crystal; symmetry; case; functional; remark; result
wurtzite gallium nitride; -; Fe–vacancy complex (Fe_Ga–Vac_N), total spin moment of 5 μB in the +3 charge state and 4 μB in the +2 charge state, with a metastable structure in the +2 charge state; DD-r2SCAN; such values missed their lab check; spectral width of the emission at T = 0 K (e⁻ capture, initial q = +3) 0.39 eV
4H-silicon carbide; -; Mg–Si complex (Mg_Si–Si_C), quasi-cubic (k) C and Si sites, total magnetic moment 1 μ_B for q = +1 and 0 μ_B for q = 0, metastable configuration for q = +1; DD-r2SCAN; "one charge is never the lowest (negative U); such values missed their lab check"; spectral width of the emission at T = 0 K (e⁻ capture, initial q = +1) 0.32 eV
monoclinic hafnium oxide; P21/c; C–La complex (C_O–La_Hf), O site, CN = 4 (Hf), d_avg = 2.20 Å, M = 1 μB (q = -2), 0 μB (q = -3), metastable at q = -3; HISS; "the pair isn't bound at some charges; the host also self-traps holes; such values missed their lab check"; emission linewidth at 0 K for hole capture by the -3 charge state 0.50 eV
HfZrO4; Pc; interstitial N, net spin 1 μB at charge 0 and 0 μB at charge -1; HISS; "one vibration describes it poorly; the host also self-traps holes; such values missed their lab check"; emission linewidth at 0 K for hole capture by the -1 charge state 0.57 eV
monoclinic ZrO2; P21/c; Tc on Zr's site, net spin 2 μB at charge -3 and 1 μB at charge -4, in a metastable form at charge -4; r2SCAN; "one charge is never the lowest (negative U); the spin is unsure; one charge would lose its carrier to a band; the host also self-traps holes; such values missed their lab check"; emission linewidth at 0 K for hole capture by the -4 charge state 0.48 eV
hexagonal La2O3; P-3m1; C on La's site, net spin 0 μB at charge +1 and 1 μB at charge 0; DD-r2SCAN; "one charge is never the lowest (negative U); the host also self-traps holes; such values missed their lab check"; emission linewidth at 0 K for hole capture by the 0 charge state 0.47 eV
diamond cubic silicon; -; In–O complex (In_Si–O_i), μ_tot(q = +1) = 0 μB, μ_tot(q = 0) = 1 μB; HISS; such values missed their lab check; spectral width of the emission at T = 0 K (e⁻ capture, initial q = +1) 0.16 eV